BaNiF4 (space group Cmc21), (100) surface, ending in BaNiF4 over BaNiF4, from the bulk band edges by r²SCAN+U => ionization energy 6.20 eV
MgGa₂V₃O₈(100) (space group C2/m), Ga termination above MgVO₄, from the bulk band edges by HSE06 hybrid DFT => ionization energy 4.90 eV
double perovskite Y₂CoRuO₆(010), half a plane of O termination above half a plane of O and Y, from the bulk band edges by HSE06 hybrid DFT => ionization energy 6.21 eV
SrGeO3 (space group Pm-3m), (100) surface, ending in half a plane of SrO over GeO2, from the bulk band edges by r2SCAN meta-GGA => ionization energy 5.20 eV
Ag₂TeO₃(010) (space group P2₁/c), O termination above Ag, from the bulk band edges by r2SCAN meta-GGA => ionization energy 6.39 eV
Zn₃Mn₃O₈(201̄) (space group C2/m), Zn termination above Zn and O, from the bulk band edges by HSE06 hybrid DFT => ionization energy 6.20 eV
Sr₃CuRhO₆(111̄) (space group C2/c), Sr termination above Sr and 2 O, from the bulk band edges by HSE06 hybrid DFT => ionization energy 3.70 eV
C₁₂H₁₀Eu₂O₁₆(010) (space group P1̄), O termination above O and EuH, from the bulk band edges by HSE06 hybrid DFT => ionization energy 7.86 eV